r²SCAN on r²SCAN+rVV10 geometries run on pristine copper (100) substrate, O atom (bonded to C; one of 4 alike) of intact adsorbed Mo(CO)6, at a coverage of 0.99/nm² (remark: at best metastable, as a reacted form is lower) finished: ground-state Bader charge of O = -1.16 e, Bader charge of O with the core hole (hole charge included) = -0.74 e, change in adsorbate Bader electron population from the ground state to the core-hole state (overestimates electron transfer) = 0.90
r²SCAN+rVV10 run on bare β-Ga2O3 (010) surface, surface O atom (bonded to 2 Ga, and to Ga of the adsorbate; 0.4 Å above the adsorbate-free surface's top heavy atom) beside reacted GaEt3 (split into C4H10Ga (on O) and C2H5 (on Ga)), at a coverage of 0.73/nm² (remark: the surface is metastable, as it has a lower form; other products may be lower) finished: shortest O–Ga bond length = 1.86 Å, d_max(O–Ga) = 1.87 Å, surface–adsorbate O–Ga bond length = 1.98 Å